Compound	Symmetry	Functional	Calculated density [g/cm^3]
monoclinic Fe2PbO4	P21, No. 4	r2SCAN+U	5.86